Calculated properties

crystal & symmetry & functional & average distance d$_{avg}$ from Au to the 6 nearest atoms [Å] \\
\hline
Ni$_{6}$CuInAu$_{4}$ & Pmm2, no. 25 & PBEsol & 2.531 \\